Calculated properties

crystal  system  method  lattice constant a [Å]  unit-cell parameter b [Å]  average nearest-neighbour interatomic distance [Å]  distance between the outermost atomic planes [Å]
Sb2Te3 (antimony telluride)  2D form  DFT-PBE  4.282  10.78  2.921  6.491